Q: What does rVV10 give for a two-dimensional crystal of Nb2 S6 Se4 Sn3 (Cm, No. 8) (1L) (remark: doubtful: the gap is so narrow that the bands may be inverted)?
A: The hole conductivity effective mass (directional harmonic mean) is 0.340 mₑ.

Q: What does r2SCAN-L give for Ba1 Br1 I1 (P-62m, No. 189)?
A: The hole conductivity effective mass (directional harmonic mean) is 0.981 mₑ.

Q: What does DFT-PBEsol give for FrKCl2 (R-3m) (remark: doubtful)?
A: The hole conductivity effective mass (directional harmonic mean) is 1.474 mₑ.

Task: estimate the DFT-PBEsol result for γ-Ag2WO4 (Fd-3m).
Answer: hole conductivity effective mass (directional harmonic mean) 2.234 mₑ

Task: estimate the DFT-r2SCAN result for Li2BaSrBi2 (P-3m1).
Answer: hole conductivity effective mass (directional harmonic mean) 0.168 mₑ

Q: What does DFT-PBEsol give for ordered Al0.75Ga0.25As0.75Sb0.25 (Cm, No. 8)?
A: The hole conductivity effective mass (directional harmonic mean) is 0.203 mₑ and the excess enthalpy over a mechanical mixture of Pm Ga4As3Sb and Pm Al4As3Sb is 1.786 meV/atom.

Q: What does DFT-PBEsol give for K4AuCuP2 (C2/m) (remark: doubtful)?
A: The hole conductivity effective mass (directional harmonic mean) is 1.730 mₑ.

Q: What does mBJ give for ordered Mg0.75Zn0.25CN2 (R-3m, No. 166) (remark: doubtful)?
A: The hole conductivity effective mass (directional harmonic mean) is 1.076 mₑ.

Q: What does r2SCAN+D3(BJ) give for Al2 O11 Sn4 (P-1, No. 2) (remark: doubtful)?
A: The hole conductivity effective mass (directional harmonic mean) is 3.702 mₑ.

Task: estimate the optB88-vdW result for F1 H4 Na5 (C2/m, No. 12).
Answer: hole conductivity effective mass (directional harmonic mean) 1.769 mₑ

Q: What does r2SCAN+D3(BJ) give for a sheet of CuI (P-3m1) (3 layers)?
A: The hole conductivity effective mass (directional harmonic mean) is 0.580 mₑ.

Task: estimate the rVV10 result for a two-dimensional crystal of Bi2 S1 Se2 (R3m, No. 160) (1L).
Answer: hole conductivity effective mass (directional harmonic mean) 1.154 mₑ

Task: estimate the MS0 result for BaSiTe3 (P-1) (remark: doubtful).
Answer: hole conductivity effective mass (directional harmonic mean) 0.940 mₑ

Q: What does BEEF-vdW give for ordered Cd0.2Hg0.2Zn0.6Te (R3m, No. 160)?
A: The hole conductivity effective mass (directional harmonic mean) is 0.124 mₑ.

Task: estimate the DFT-r2SCAN result for Cd3Zn2S5 (Cm).
Answer: hole conductivity effective mass (directional harmonic mean) 0.411 mₑ

Task: estimate the mTASK result for Al1 Au1 S2 (C2/c, No. 15).
Answer: hole conductivity effective mass (directional harmonic mean) 0.475 mₑ

Task: estimate the r2SCAN+D3(BJ) result for a sheet of Bi2Sb4SeTe8 (C2/m) (1 layer).
Answer: hole conductivity effective mass (directional harmonic mean) 0.416 mₑ

Task: estimate the DFT-r2SCAN result for silver metaborate (AgBO2) (C2/c, No. 15).
Answer: hole conductivity effective mass (directional harmonic mean) 1.871 mₑ

Q: What does r2SCAN+D3(BJ) give for a sheet of V2O5 (P21/c) (2 layers) (remark: doubtful)?
A: The hole conductivity effective mass (directional harmonic mean) is 6.315 mₑ.

Task: estimate the SCAN+rVV10 result for ordered Ba0.5Ca1.5LaNbO6 (Pm, No. 6).
Answer: hole conductivity effective mass (directional harmonic mean) 5.031 mₑ

Task: estimate the DFT (LDA) result for O6 Ta1 V1 Zn1 (Cm, No. 8).
Answer: hole conductivity effective mass (directional harmonic mean) 1.585 mₑ

Q: What does DFT-r2SCAN give for ordered Mg0.5Zn0.5Ge0.5Si0.5O3 (Cc, No. 9) (remark: doubtful)?
A: The hole conductivity effective mass (directional harmonic mean) is 3.654 mₑ.

Q: What does DFT-PBEsol give for ordered Zn1.5Hg0.5V2O7 (C2, No. 5)?
A: The hole conductivity effective mass (directional harmonic mean) is 2.298 mₑ and the median photon energy of the optical transitions is 5.192 eV.

Task: estimate the DFT-r2SCAN result for Fr2 Se1 (Fm-3m, No. 225) (remark: doubtful).
Answer: hole conductivity effective mass (directional harmonic mean) 1.805 mₑ

Q: What does DFT-HSE06 give for Ca6SiGeO2 (Fm-3m)?
A: The hole conductivity effective mass (directional harmonic mean) is 0.097 mₑ.

Task: estimate the DFT-r2SCAN result for CdHfTiO5 (Cmc21) (remark: doubtful).
Answer: hole conductivity effective mass (directional harmonic mean) 4.692 mₑ

Task: estimate the DFT-r2SCAN result for Ag2 Cs2 Te4 Ti1 (P2, No. 3).
Answer: hole conductivity effective mass (directional harmonic mean) 0.693 mₑ

Task: estimate the SOGGA result for CuBSSe (I212121).
Answer: hole conductivity effective mass (directional harmonic mean) 0.650 mₑ

Q: What does DFT-r2SCAN give for ordered SrPt4Sb2.5P3.5 (P1, No. 1) (remark: doubtful: the gap is so narrow that the bands may be inverted)?
A: The hole conductivity effective mass (directional harmonic mean) is 0.347 mₑ.

Task: estimate the DFT-r2SCAN result for Nb1 Se4 Y1 (I41/a, No. 88).
Answer: hole conductivity effective mass (directional harmonic mean) 0.838 mₑ

Q: What does DFT-r2SCAN give for ordered Ga2S2Te0.25Se0.75 (Pmm2, No. 25)?
A: The hole conductivity effective mass (directional harmonic mean) is 2.048 mₑ and the excess enthalpy over a mechanical mixture of I41md Ga2S2Te and I41md Ga2S2Se is 1.958 meV/atom.

Q: What does DFT-PBEsol give for ordered CdSe0.2Te0.8 (Imm2, No. 44)?
A: The hole conductivity effective mass (directional harmonic mean) is 0.140 mₑ, the isotropic shear modulus μ (Hill approximation) is 14.35 GPa, the aggregate Young's modulus Y (VRH) is 38.75 GPa, the Poisson's ratio (Voigt–Reuss–Hill average) is 0.350 and the aggregate compressional wave velocity V_P is 3.269 km s⁻¹.